Simulation summary

tetragonal Pt4Rh4Cr in I4/mmm
functional: r2SCAN
3d-projected local density of states at the Fermi level per eV per chromium atom: 0.93
4d-projected local density of states at the Fermi level per eV per rhodium atom: 1.29
5d-projected local density of states at the Fermi level per eV per platinum atom: 0.72

ThSiS in I4/mmm
functional: r2SCAN
incompressibility: 108 GPa

tetragonal AuFr2Br7 in I4/mmm
functional: r2SCAN+rVV10
average net Bader charge per Fr atom: 0.88 e
average net Bader charge per Au atom: 0.50 e
average net Bader charge per Br atom: -0.32 e

trigonal Sn2Ti4CO in P-3m1
functional: r2SCAN
electronic density of states N(E_F) with SO coupling: 0.60 per eV per atom

rhombohedral ThAg6F12 in R-3
functional: r2SCAN
mean atoms-in-molecules (AIM) basin volume for Ag: 18.5 Å³
mean atoms-in-molecules (AIM) basin volume for Th: 18.5 Å³
mean atoms-in-molecules (AIM) basin volume for F: 14.6 Å³

triclinic Rh2ZnCuLa4O12 in P-1
functional: r2SCAN+U
hull distance: 4 meV per atom
density: 7.22 g cm⁻³

orthorhombic In2Pt2Mg in Pmmn
functional: r2SCAN
electronic density of states N(E_F) with SO coupling: 0.41 per eV per atom

monoclinic Ta2MnTe6 in C2/m
functional: r2SCAN+rVV10
electronic density of states N(E_F) with SO coupling: 0.41 per eV per atom

monoclinic Zn11FeHf in C2/m
functional: r2SCAN
electronic density of states N(E_F) with SO coupling: 0.29 per eV per atom
SOC-corrected cohesive energy: 2.14 eV atom⁻¹

rhombohedral LaAg2KCl6 in R3
functional: r2SCAN+rVV10
d_NN(Ag–Cl): 2.69 Å
d_NN(La–Cl): 2.80 Å
d_NN(K–Cl): 3.02 Å

orthorhombic YbCaBr4 in Cmmm
functional: r2SCAN+rVV10 shifted to the HSE06 gap
refractive index at 589 nm for light polarized along a: 1.77
index of refraction along b at a wavelength of 589 nm: 1.78
refractive index n_c at 589 nm: 1.81

rhombohedral HoKS2 in R-3m
functional: r2SCAN+rVV10 shifted to the HSE06 gap
remark: 4f levels left out
photon energy hν at the 1 per micron onset of direct absorption: 4.03 eV
calculated energy difference ΔE (absorption onset minus band gap): 0.79 eV
photon energy hν at the 10 per micron onset of direct absorption: 4.10 eV
direct absorption coefficient at 589 nm: 0.00 per μm
ideal solar cell efficiency for a 0.5 μm thick absorber with direct absorption only: 0.0 %

hexagonal ordered TaTe1.5Se0.5 in P-6m2
functional: r2SCAN+rVV10
electron occupation of the 4p subshell per selenium atom: 4.4
occupied Se 4p band center relative to the Fermi level: -3.28 eV

tetragonal PdSrLiAs2 in I-4m2
functional: r2SCAN
calculated E_gap: 0.00 eV

monoclinic RhTa2Se6 in C2/m
functional: r2SCAN+rVV10
V_zz at the Rh nucleus: 6.93 ×10²¹ V/m²
Rh quadrupolar asymmetry parameter η_Q: 0.65
V_zz at the Ta nucleus: 7.22 ×10²¹ V/m²
Ta quadrupolar asymmetry parameter η_Q: 0.81
Ta quadrupolar coupling magnitude: 553 MHz
highest Ta NQR frequency: 110 MHz

trigonal CrAcNa2H8 in P-3m1
functional: r2SCAN
electron occupation of the 1s subshell per hydrogen atom: 1.3
H 1s-band center vs. VBM (occupied states): -2.26 eV

monoclinic In4Au5Ni in C2/m
functional: r2SCAN
interband part of Im ε(ω) at a photon energy of 0.5 eV: 112
interband part of Im ε(ω) at a photon energy of 0.75 eV: 70
interband part of Im ε(ω) at a photon energy of 1 eV: 40
interband part of Im ε(ω) at a photon energy of 1.25 eV: 29
interband part of Im ε(ω) at a photon energy of 1.5 eV: 23
interband part of Im ε(ω) at a photon energy of 2 eV: 16

tetragonal SnIrY2 in P4/mmm
functional: r2SCAN
4d-projected local density of states at the Fermi level per eV per yttrium atom: 0.53
5d-projected local density of states at the Fermi level per eV per iridium atom: 0.87
5s-projected local density of states at the Fermi level per eV per tin atom: 0.035
5p-projected local density of states at the Fermi level per eV per tin atom: 0.28

cubic VLiK2Cl6 in Fm-3m
functional: r2SCAN+U
average net Bader charge per K atom: 0.89 e
average net Bader charge per Li atom: 0.92 e
average net Bader charge per V atom: 1.80 e
average net Bader charge per Cl atom: -0.75 e

trigonal Bi3TeCl7 in P3m1
functional: r2SCAN shifted to the HSE06 gap + spin-orbit coupling
calculated energy difference ΔE (absorption onset minus band gap): 0.39 eV
photon energy hν at the 10 per micron onset of direct absorption: 2.54 eV
direct absorption coefficient at 589 nm: 0.00 per μm
ideal solar cell efficiency for a 0.5 μm thick absorber with direct absorption only: 9.9 %

triclinic C16H12N4O22Rb2U in P-1
functional: r2SCAN+U
V_zz at the Rb nucleus: -6.22 ×10²¹ V/m²
Rb quadrupolar asymmetry parameter η_Q: 0.44
Rb quadrupolar coupling magnitude: 20.1 MHz
highest Rb NQR frequency: 10.3 MHz
V_zz at the U nucleus: 106 ×10²¹ V/m²
U quadrupolar asymmetry parameter η_Q: 0.21

rhombohedral Co3AgTl2F12 in R-3m
functional: r2SCAN+U
net magnetic moment μ: 0.22 μB per atom

FeTc2O8 in C2/m
functional: r2SCAN+rVV10
ΔH_f: -1.52 eV atom⁻¹

Mn2NiPd6 in Fmmm
functional: r2SCAN
elastic constant C44: 84.8 GPa
elastic constant C55: 87.6 GPa
elastic constant C66: 93.7 GPa